Formula, Space group, Functional, Mean Li Bader volume [Å3], Mean Ba Bader volume [Å3], Mean Ce Bader volume [Å3], Mean S Bader volume [Å3]
Li2Ba2CeS5, C2/m, r2SCAN, 3.5, 27.0, 18.6, 33.4